{"compound": "monoclinic ZrO2", "space_group": "P2_1/c", "system": "carbon incorporated on the oxygen sublattice next to magnesium incorporated on the zirconium sublattice, charge +1, spin 1/2, on the O site with 3 Zr at a mean 2.09 Å, about C1 symmetry, nucleus: Zr with 7 O at 2.10 to 2.20 Å, 3.36 Å from the atom with the most spin", "method": "PBEsol on HSE06 geometries", "remark": "this charge is never the stable one", "e²qQ/h (⁹¹Zr) [MHz]": -29.9, "Voronoi spin population of the atom [electrons]": 0.013}
{"compound": "HfZrO4", "space_group": "Pc", "system": "Si on Hf's site next to W on Hf's site, polar orthorhombic phase, Hf and Zr in alternate (001) planes, charge 0, spin 1, about C1 symmetry, nucleus: Zr with 7 O at 2.11 to 2.30 Å, 3.36 Å from the atom with the most spin", "method": "r2SCAN on HSE06 geometries", "remark": "not checked against measurements", "e²qQ/h (⁹¹Zr) [MHz]": -40.5}